MACE-MPA-0 (machine-learned potential) run on Ag2FeSnS4 [Fmm2] finished: energy of formation = -0.26 eV per atom [experiment: Ag2FeSnS4 (phase not stated): formation enthalpy -330.18 kJ/mol (298 K, extrapolated from 452-538 K EMF data)]